First-principles data

formula & space group & case & method & longest center-to-vertex distance in the Pt coordination polyhedron [Å] & ⟨ε$_{⊥}$⟩ [%] \\
\hline
TiCoPtAl & Pmma & +1.5% uniaxial strain along [010] & r2SCAN & 2.844 & -0.588 \\
PtPdSi & Amm2 & +3% uniaxial strain along [100] & r2SCAN & 2.935 & -1.126 \\